r²SCAN+rVV10 run on trigonal CdAgLaCl6 (space group P-3) finished: volume = 22.4 A^3/atom
DFT (r2SCAN) run on V2Co5Si3 (space group I4/m) finished: volume = 11.0 A^3/atom
DFT (PBEsol) run on Cr2TaWO8 (space group P2) finished: volume = 10.5 A^3/atom
DFT (PBE) run on monoclinic AlSrLiP2 (space group P2_1/c) finished: volume = 21.2 A^3/atom
DFT (r2SCAN) run on Si4P3H7 (space group P31m) finished: volume = 22.6 A^3/atom
DFT (r2SCAN) run on hexagonal AlAuLu (space group P-62m) finished: volume = 19.8 A^3/atom
DFT (r2SCAN) run on monoclinic Fe6BC (space group P2_1/m) finished: volume = 9.8 A^3/atom
r²SCAN+U run on orthorhombic Fe7O8 (space group Immm) finished: volume = 10.5 A^3/atom